crystal & symmetry & case & theory & remark & result \\
\hline
CuCdSSe & R3m & - & PW91 & - & DOS near EF (about ±0.4 eV) 0.537 states/eV per atom \\
Nb3Ta3C2As4 & P-3m1 & - & LDA & - & DOS near EF (about ±0.4 eV) 0.706 states/eV per atom \\
Mo3Zr3C2N4 & P-3m1 & - & r²SCAN+D3(BJ)-ATM & - & DOS near EF (about ±0.4 eV) 0.448 states/eV per atom \\
Hf6C5 & C2/m & +0.8% biaxial strain in the (001) plane & GGA-PBEsol & - & DOS near EF (about ±0.4 eV) 0.232 states/eV per atom; ΔE vs. the undeformed cell 2.133 meV/atom; mean in-plane stress σ∥ (positive = tensile) 3.613 GPa \\
AlB2As3 & Cmc21 & at 16 GPa & GGA-PBE & - & DOS near EF (about ±0.4 eV) 0.071 states/eV per atom \\
CdSi4 & Fmmm & - & GGA-PBEsol & - & DOS near EF (about ±0.4 eV) 0.318 states/eV per atom; maximum zone-centre phonon frequency ω_max of the modelled cell 441.2 cm^-1 \\
V7Ta3Si6 & P-62m & on the lattice of Ta3V7Ge6 & GGA-PBEsol & - & DOS near EF (about ±0.4 eV) 0.788 states/eV per atom \\
NiPd4Pt3Si8 & Pm & at 3 GPa & GGA-PBE & - & DOS near EF (about ±0.4 eV) 0.255 states/eV per atom \\
PtNi & R-3m & spins alternating (11-20) planes & GGA-PBEsol & doubtful & DOS near EF (about ±0.4 eV) 1.822 states/eV per atom \\
Cu2Sc3GaO8 & R-3m & -1.5% biaxial strain in the (11-20) plane & GGA-PBE & doubtful & DOS near EF (about ±0.4 eV) 0.487 states/eV per atom; DOS spin polarization near EF -78.34 % \\
TaWS2Se2 & P3m1 & +1.2% uniaxial strain along [1-100] & PBE+D3(BJ) & doubtful: the average over energy may be far from the value at the Fermi level itself, and can even change the other way & DOS near EF (about ±0.4 eV) 0.348 states/eV per atom \\
Fe4YLa3O12 & Im-3m & on the lattice of La3YAl4O12 & LDA & - & DOS near EF (about ±0.4 eV) 0.515 states/eV per atom; DOS spin polarization near EF -66.41 %; largest on-site spin moment 2.129 Bohr magnetons \\
Zn2Ti3TaSi2 & Fmm2 & - & r²SCAN & - & DOS near EF (about ±0.4 eV) 0.593 states/eV per atom \\
AlAgTe2O8 & P2/c & on the lattice of AgAlW2O8 & r²SCAN+rVV10 & - & DOS near EF (about ±0.4 eV) 0.239 states/eV per atom \\
AlFe2O4 spinel & Fd-3m & +1.5% biaxial strain in the (111) plane & GGA-PBEsol & - & DOS near EF (about ±0.4 eV) 0.448 states/eV per atom; DOS spin polarization near EF -69.51 %; largest on-site spin moment 3.836 Bohr magnetons; mean in-plane stress σ∥ (positive = tensile) 4.515 GPa \\
MnP-type PdSi & - & - & r²SCAN & - & DOS near EF (about ±0.4 eV) 0.260 states/eV per atom \\